crystal	symmetry	system	functional	result
hexagonal Ti2Nb3CN4	P-6m2	neutral v(Ti) center, 40-atom host supercell	r2SCAN	density of states within about 0.4 eV of the Fermi level 0.326 states/eV per atom
YAuAgAl	F-43m	-	MGGAC	density of states within about 0.4 eV of the Fermi level 0.345 states/eV per atom
monoclinic ordered MoBr3.5Cl0.5	Cm	-	rVV10	shear modulus (Hill average) 10.84 GPa; Young's modulus (Hill average) 28.03 GPa; highest zone-centre vibration of the computed cell 337.6 cm⁻¹; largest spin moment on one atom 0.720 μB; energy of mixing from MoBr4 and MoCl4 in the C2/m structure 1.862 meV/atom; Poisson's ratio (Hill average) 0.294
trigonal Cu5Al	P3m1	Zn(Al) center (site 1 of 2), 25% Zn-doped	SCAN	density of states within about 0.4 eV of the Fermi level 0.300 states/eV per atom
YSc2InN	P4/mmm	-	r2SCAN	volume 19 Å³ per atom
trigonal Ba6NiCu	P-31c	-	r2SCAN	lattice constant a 7.848 Å; lattice constant c 15.08 Å
orthorhombic FeNi5	Cmmm	(010)-oriented surface, 5.2 Å thick film	HSEsol	magnetic moment 1.3 μB per atom
Ca4SnP	P4/mmm	-	r2SCAN-L	density of states within about 0.4 eV of the Fermi level 0.380 states/eV per atom
tetragonal Cs4CaF5	I4/m	neutral v(F) center (next to 2 Ca), 30-atom host supercell	HSE06	density of states within about 0.4 eV of the Fermi level 0.189 states/eV per atom
orthorhombic LaYCu4Si4	Cmmm	-	HSE12s	bulk modulus 109 GPa
cubic HgSnBi2	Fm-3m	-	PET-OMAD-S (machine-learned potential)	elastic constant C11 43.79 GPa; elastic constant C12 61.56 GPa; elastic constant C44 9.97 GPa
LaAuO	P4/nmm	(101) surface, 14.1 Å film	r2SCAN+D3(BJ)-ATM	calculated smallest direct gap 1.067 eV